Calculated properties

compound; symmetry; system; functional; remark; result; lab value
Cs1 H1 Sb1; #12; -; HSE06; -; mean atomic volume 36.0 Å3/atom; -
C6H14S5; #5; under 3 GPa pressure; rVV10; -; average electron effective mass 1.05 m0; -
Sr4BaO5; I4/m; -; r²SCAN; -; lowest zone-centre optic mode frequency (negative when imaginary) 103.4 1/cm; -
Ta-Nb-Ga compound Ta2NbGa2; #127; -; optB88-vdW; doubtful: it includes the strain energy of another functional's geometry; ΔH_f -0.26 eV per atom; -
As2 Bi3 Ga3 In2; #44; (001) in-plane biaxial strain of -1.5%; r²SCAN; -; mean atomic volume 30.1 Å3/atom; -
antimony pentoxide; #65; -; TM; -; "D(E) averaged from about 0.4 eV below to about 0.4 eV above E_F 0.188 states/eV per atom; ΔE (vs. C2/c phase) 128.4 meV atom⁻¹"; -
Ti-Pd-Au compound TiPd2Au4; #12; -; PBEsol; -; mean atomic volume 15.9 Å3/atom; -
Ag1 Lu1 S1 Se1; #12; -; AM05; doubtful: it includes the strain energy of another functional's geometry; ΔH_f -1.18 eV per atom; -
Pb4 S1 Se2 Te1; #12; (001) in-plane biaxial strain of -0.75%; GFN1-xTB (tight binding); -; mean atomic volume 25.9 Å3/atom; -
In2Ga3Al3As8 (indium gallium aluminum arsenide); #156; -; HSE06; -; average electron effective mass 0.09 m0; -
Fe-Co-Pd-Mn compound Fe3CoPdMn; #156; -; LDA; -; mean atomic volume 11.2 Å3/atom; -
Ti3Te4 (titanium telluride); #148; -; r²SCAN; -; ΔH_f -0.77 eV per atom; -
Ca4SnTe5 (calcium tin telluride); #139; under 3 GPa pressure; HSE06; -; calculated energy band gap 0.85 eV; -
VNbO5 (vanadium niobium oxide); #129; -; MN12-SX; -; calculated energy band gap 3.10 eV; -
delafossite PdCoO2; -; uniaxial ε_[0001] = +2%, ε_⊥ = 0; OFR2; -; "D(E) averaged from about 0.2 eV below to about 0.2 eV above E_F 0.174 states/eV per atom; mean Fermi velocity ⟨v_F⟩ 4.943 10⁵ m/s"; -
Fe-Ni compound Fe7Ni; #47; -; LDA; doubtful: it includes the strain energy of another functional's geometry; ΔH_f 0.12 eV per atom; -
C8H16N2O8S2; #2; under 1.5 GPa pressure; HSE06+D3; -; "longest H bond length in the first coordination shell 1.335 Å; (V − V_0)/V_0 -5.707 %"; -
beta-BBO; -; uniaxial strain ε = -1% along [0001]; r²SCAN; -; "lowest zone-centre optic mode frequency (negative when imaginary) 57.15 1/cm; one-third of the trace of the high-frequency dielectric tensor 2.704; long-wavelength refractive index n_∞ averaged over polarisation directions 1.644; optical anisotropy Δn (n_e − n_o) -0.117"; "unstrained BaB2O4 (beta, R3c): size of the birefringence 0.118; unstrained BaB2O4 (β, R3c): refractive index 1.66 (single crystal)"
C3H6N8; P-1; -1% biaxial strain in the (001) plane; rVV10; doubtful; reciprocal of the direction-averaged inverse hole effective mass 2.498 m0; -
IrSn2; I4/mcm; on the lattice of CoSn2; r²SCAN; -; D(E) averaged from about 0.2 eV below to about 0.2 eV above E_F 0.268 states/eV per atom; -
F2 H1 Na1; #166; -; PBEsol; -; "theoretical density 2.160 g/cm³; mean nearest-neighbor separation 1.435 Å; cell parameter a 3.463 Å; lattice constant c 13.77 Å; ⟨d_NN⟩ (Na site, 6-fold coordination) 2.307 Å"; density 2.14 g/cm³, a = 3.468, c = 13.76 Å (CsCl2I type, 298 K)
Mo2Se3Te; Cm; -; rVV10; -; mean atomic volume 23.5 Å3/atom; -
Ag-Cu compound Ag2Cu3; #166; in the Rh2Cu3 lattice; HSEsol; -; D(E) averaged from about 0.2 eV below to about 0.2 eV above E_F 0.216 states/eV per atom; -
MnCo2InN (manganese cobalt indium nitride); #123; -; PBEsol+SOC; -; net spin moment 0.50 μB/atom; -